{"compound": "CoNiB", "space_group": "Fmmm", "system": "(111) surface", "method": "r2SCAN", "work function [eV]": 4.73}
{"compound": "TlPbCuSiO4", "space_group": "P21/c", "method": "r2SCAN+U", "bulk modulus [GPa]": 20}
{"compound": "FeNi5", "space_group": "#65", "method": "r2SCAN", "volume [Å³/atom]": 10.7}
{"compound": "SrAl4C2N2", "space_group": "#84", "method": "r2SCAN", "net magnetic moment [μB/atom]": 0.00}
{"compound": "Sc5Zr4TiCo5Ni5As10", "space_group": "#160", "method": "Meep, on r2SCAN with the gap of HSE06", "wire-grid transmittance at 365 nm [%]": 58}
{"compound": "silver(II) oxide", "space_group": "#131", "method": "r2SCAN", "states at Fermi level [per eV per atom]": 0.424}
{"compound": "LiHf2S4", "space_group": "Fd-3m", "system": "(311) surface", "method": "r2SCAN+rVV10", "surface energy [J/m2]": 0.91}
{"compound": "(211) VFe3 surface", "space_group": "#225", "method": "r2SCAN", "surface energy [J/m2]": 2.71}
{"compound": "PrLuTeO6", "space_group": "#79", "method": "r2SCAN0", "static dielectric constant": 8.8}
{"compound": "AgMnSe2", "space_group": "#122", "method": "r2SCAN", "largest atomic moment [μB]": 3.96, "magnetisation [T]": 0.47, "size of the spin polarisation at Fermi level [%]": 100, "lead of parallel spins over the best other order [meV per magnetic atom]": 100}
{"compound": "LaZn3Sb3", "space_group": "R-3", "method": "HSEsol", "calculated least direct gap [eV]": 0.58, "calculated band gap with spin-orbit coupling [eV]": 0.25, "density [g/cm³]": 6.28, "energy above competing phases [meV/atom]": 16}
{"compound": "(001) ordered SnTe0.25Se0.75 surface", "space_group": "#6", "method": "r2SCAN+rVV10", "surface energy [J/m2]": 0.26}